As measured, undoped LiTaO3 (R3c) has a band gap of 4.8 eV. With PBEsol, we obtain for a neutral Li vacancy in ilmenite-type LiTaO3 (R-3) (40-atom cell) a theoretical largest Eg near the Fermi energy of 4.353 eV and a theoretical energy gap between occupied and unoccupied states of 0.000 eV.
Calculations on Ga_Mg (site 1 of 3) in magnesium zinc oxide Mg₅Zn₂O₇ (I4/mmm) (10% Ga-doped) with PBE yield a theoretical largest Eg near the Fermi energy of 1.026 eV and a theoretical energy gap between occupied and unoccupied states of 0.000 eV.
With LDA, we obtain for ordered Hf₁.₅Ti₁.₅N₂O₃ (Amm2) a theoretical largest Eg near the Fermi energy of 1.894 eV and a theoretical energy gap between occupied and unoccupied states of 1.894 eV.
With r2SCAN, we obtain for a neutral Hg vacancy in MgCdHgTe3 (Imm2) (30-atom cell) a theoretical largest Eg near the Fermi energy of 1.241 eV and a theoretical energy gap between occupied and unoccupied states of 0.000 eV.